First-principles data

crystal	system	method	remark	result
bare (111)-oriented palladium surface	C atom (bonded to 3 H and C) of intact adsorbed EtOH, coverage 0.95 per nm²	r2SCAN ΔSCF on r2SCAN+rVV10 geometries	-	C 1s BE (vs. EF, one-point calibration to experiment) 284.26 eV
bare (110)-oriented molybdenum surface	C atom (bonded to 3 H and C, and to Mo of the surface) of intact adsorbed Ta(NtBu)(NEt2)3, coverage 0.65 per nm²	r2SCAN ΔSCF on r2SCAN+rVV10 geometries	its lab check passed, but had no case like this	C 1s BE (vs. EF, one-point calibration to experiment) 284.58 eV
Si0.5Ge0.5(100)-2×1 with 1 ML of Cl (one on every dimer atom)	C atom (bonded to 3 H and N; C-N 1.49 Å; one of 2 alike) of intact adsorbed Hf(NMe2)4, coverage 0.82 per nm²	HSE06 ΔSCF on r2SCAN+rVV10 geometries	its lab check passed, but had no case like this; one random arrangement of the alloy; at best metastable, as a reacted form is lower	C 1s core ionization energy (relative to the vacuum level of the surface with no adsorbate, calibrated using one experimental peak) 291.12 eV
bare θ-TaN(0001), ending in Ta	C atom (in C5HF6O2; bonded to 3 F and C; one of 2 alike) of reacted hexafluoroacetylacetone (enol) (split into C5HF6O2 (on Ta) and H (on Ta)), coverage 1.12 per nm²	PBEsol ΔSCF on r2SCAN+rVV10 geometries	its lab check passed, but had no case like this; the surface is metastable, as it has a lower form; other products may be lower	C 1s BE (vs. EF, one-point calibration to experiment) 291.29 eV